DFT results

- CsSrCl3 (Pm-3m), at the lattice parameters of CsCdCl3: PBEsol+D3 calculated E_gap 5.57 eV